AlGa2P2As [#156], tellurium-on-arsenic substitution, substitution level 1/4
functional: revPBE+D3(BJ)
remark: doubtful: it includes the strain energy of another functional's geometry
substitutional energy: 1.27 eV

AlBP2(100) surface [#12], 5.9 Å thick
functional: DFT (PBEsol)
average distance from each atom to its closest neighbor: 2.000 Å
z_max − z_min of the slab's atomic positions: 3.527 Å
shortest interatomic distance: 1.881 Å